Calculated properties

gaseous SiFCl2, name: dichlorofluorosilyl radical by ωB97X-D3(BJ) -> charge on the Si atom from Hirshfeld population analysis (HPA) 0.37 e, charge on the F atom from Hirshfeld population analysis (HPA) -0.19 e, Hirshfeld partial charge on each chlorine atom -0.09 e, Hirshfeld spin population ρ_spin(Si) 0.70, Hirshfeld spin population ρ_spin(F) 0.06, Hirshfeld atomic spin population of each Cl 0.12
gaseous Si(OMe)3(StBu), name: (tert-butanethiolato)trimethoxysilane by ωB97X-D3(BJ) -> charge on the Si atom from Hirshfeld population analysis (HPA) 0.47 e, charge on each OCH3 ligand (Hirshfeld) -0.14 e, Hirshfeld charge on the tert-butanethiolato ligand -0.06 e
gaseous SiF2(NH3)⁺, doublet, cation of: amminedifluorosilicon by ωB97X-D3(BJ) -> charge on the Si atom from Hirshfeld population analysis (HPA) 0.70 e, Hirshfeld partial charge on each fluorine atom -0.13 e, net charge on the ammine ligand from Hirshfeld population analysis 0.57 e, Hirshfeld spin population ρ_spin(Si) 0.77, Hirshfeld atomic spin population of each F 0.07, Hirshfeld spin population of the ammine ligand 0.10
gaseous SiCp⁺, singlet, cation of: (cyclopentadienyl)silicon by ωB97X-D3(BJ) -> charge on the Si atom from Hirshfeld population analysis (HPA) 0.47 e, Hirshfeld charge of the cyclopentadienyl ligand 0.54 e
gaseous SiMe⁺, singlet, cation of: methylsilicon by ωB97X-D3(BJ) -> charge on the Si atom from Hirshfeld population analysis (HPA) 0.86 e, charge on the methyl ligand from Hirshfeld population analysis 0.14 e
gaseous SiOBr⁻, singlet, anion of: bromooxosilicon by ωB97X-D3(BJ) -> charge on the Si atom from Hirshfeld population analysis (HPA) 0.02 e, charge on the O atom from Hirshfeld population analysis (HPA) -0.56 e, charge on the Br atom from Hirshfeld population analysis (HPA) -0.46 e
gaseous SiH3(OCH2CF3)⁻, doublet, anion of: (2,2,2-trifluoroethoxy)silane by ωB97X-D3(BJ) (remark: the ion is at best metastable) -> charge on the Si atom from Hirshfeld population analysis (HPA) -0.06 e, lowest Hirshfeld charge on a terminal H atom bonded to the central Si -0.18 e, highest Hirshfeld charge on a terminal H atom bonded to the central Si -0.13 e, Hirshfeld charge on the 2,2,2-trifluoroethoxo ligand -0.49 e, Hirshfeld spin population ρ_spin(Si) 0.65, minimum Hirshfeld spin population ρ_s among H atoms bonded only to the central Si 0.01
gaseous SiOFBr⁻, doublet, anion of: bromofluorooxosilicon by ωB97X-D3(BJ) -> charge on the Si atom from Hirshfeld population analysis (HPA) 0.16 e, charge on the O atom from Hirshfeld population analysis (HPA) -0.58 e, charge on the F atom from Hirshfeld population analysis (HPA) -0.26 e, charge on the Br atom from Hirshfeld population analysis (HPA) -0.32 e, Hirshfeld spin population ρ_spin(Si) 0.64, Hirshfeld spin population ρ_spin(O) 0.15
gaseous SiH3(StBu), name: (tert-butanethiolato)silane by ωB97X-D3(BJ) -> charge on the Si atom from Hirshfeld population analysis (HPA) 0.27 e, Hirshfeld charge q per single-atom H ligand on the central Si -0.07 e, Hirshfeld charge on the tert-butanethiolato ligand -0.04 e
gaseous SiF3Br⁺, doublet, cation of: bromotrifluorosilane by ωB97X-D3(BJ) -> charge on the Si atom from Hirshfeld population analysis (HPA) 0.75 e, Hirshfeld partial charge on each fluorine atom -0.11 e, charge on the Br atom from Hirshfeld population analysis (HPA) 0.57 e, Hirshfeld spin population ρ_spin(Si) 0.03, Hirshfeld atomic spin population of each F 0.00, Hirshfeld spin population ρ_spin(Br) 0.96